* Be2 S3 Zn1 [Cmc21, no. 36]: r²SCAN+rVV10 calculated minimum direct band gap 4.24 eV